Computed values

Ni6MgAlC2 (P4/mmm) was studied in DFT-PBE, where its heat of formation equals -0.22 eV atom⁻¹.
Y2ScInN4 (R3m) was studied in PET-OMAD-S (machine-learned potential), where its heat of formation equals -1.40 eV atom⁻¹.
Cd₃HgS₃Se (#156) was studied in MACE-MPA-0 (machine-learned potential), where its heat of formation equals -0.51 eV atom⁻¹.
Within DFT (LDA), AlN₂Sc (#187) is found to have a heat of formation of -1.79 eV atom⁻¹.